Simulation summary

| compound | system | theory | remark | solute segregation energy, referenced to a substitutional site in bulk HfO2 (negative values favour segregation) [eV] |
|---|---|---|---|---|
| F at an O site in the (100) twin boundary of the monoclinic HfO2 polymorph | substituting for O 2.2 Å from the boundary plane, charge state +1, 1 solute per 1.10 nm² | r²SCAN | not checked against measurements; no finite-size charge correction | -0.02 |